Computed values

We ran r2SCAN on the hcp Ru (112̄1)[11̄00] symmetrical tilt grain boundary containing Sc (substituting for Ru, 1.19 solute atoms per nm²) and found that its shortest scandium-ruthenium distance is 2.58 Å, its net atomic charge of the Sc solute from Bader analysis is 1.49 e and its GB expansion along the plane normal, referenced to the clean GB is 0.03 Å.